Simulation summary

crystal  symmetry  system  method  remark  ionization energy [eV]
KHBr2  I4/mcm  (100) surface, 14.5 Å film  LDA  -  6.94
(100) Ga5N2P2As surface  Imm2  7.3 Å thick film  PBEsol  -  4.62
(10-11) MgBe2N2 surface  P-3m1  13.6 Å thick film  r²SCAN+D3(BJ)-ATM  -  4.11
tungsten telluride (WTe2)  -  atomically thin sheet  LDA  -  5.03
(010) InTeS surface  P2_1/c  10.4 Å thick film  r²SCAN  -  5.67
(11-20) HfAuN surface  R-3m  10.5 Å thick film  HSE06  -  4.27
(110) Sn2OFBr surface  Cmme  10.3 Å thick film  HISS  -  6.07
(100) RbNaSe surface  P4/nmm  12.0 Å thick film  MGGAC  -  4.07
(001) ScAgTe2 surface  P-42_1m  9.1 Å thick film  mBEEF  -  5.68
(110) CsVCl6 surface  F-43m  7.1 Å thick film  PBEsol  -  7.09
(010) ordered Mg0.25Zn0.75S surface  Cm  9.6 Å thick film  r²SCAN  -  6.43
(100) SrGaN surface  P4/nmm  3.8 Å thick film  mBEEF  -  2.66
CsH2N  -  (110) film, about 10 Å thick (on the ordered crystal's own axes)  PBEsol  -  2.85
LiSn3BiTe5  -  (11-20) thin film, thickness ≈ 9 Å, indices referred to the ordered cell  PBEsol+D3(BJ)  -  4.42
(010) LaO2 surface  C2/m  6.1 Å thick film  PBEsol  -  3.48
(11-20) FrNbF6 surface  R-3  8.1 Å thick film  HSEsol  -  11.16
strontium sulphide (SrS)  -  (001) thin film, ≈15 Å thick, Sr → Zn substitution at the outermost Sr sites  HSEsol  -  6.97
(100) Pb7S5Se2 surface  P-1  8.2 Å thick film  PBEsol  -  4.73
(100) ordered Cs0.2Rb0.8Br surface  I4/mmm  9.8 Å thick film  r²SCAN+D3(BJ)  -  5.64
(010) LaTaN2O surface  Pbcm  8.4 Å thick film  r²SCAN  -  5.29
(10-10) Cd2ZnS3 surface  P6_3mc  6.9 Å thick film  HSE12  -  6.69
ZrSHCl  R3m  atomically thin sheet, 2-layer stack  r²SCAN+D3(BJ)  doubtful  7.04
(001) CaMgGe surface  Pnma  16.6 Å thick film  r²SCAN  -  2.56
(10-10) Ag3Te surface  P6_3/mmc  10.7 Å thick film  r²SCAN+SOC  -  4.62
MgSn3O4  C2/m  sheet, 1 layer  LDA  -  5.07
LaHBr2  P63/mmc  sheet, 1 layer  r²SCAN+rVV10  -  7.48
AuCoO2  R-3m  (11-20) surface, 10.0 Å film  HSE06  -  4.81
ScSiSe3  R-3  atomically thin sheet, 2-layer stack  r²SCAN+D3(BJ)  -  6.44
(100) AgPb2ClBr4 surface  C2/m  17.8 Å thick film  PBEsol  -  6.26
Pt3TeSe5  R3  atomically thin sheet, layer number N = 1  LDA  doubtful  5.64
(010) LiCaBi surface  Pnma  11.7 Å thick film  mBEEF  -  3.48
(100) ordered Hg0.2Zn0.8Te surface  I-4m2  8.7 Å thick film  r²SCAN  -  5.27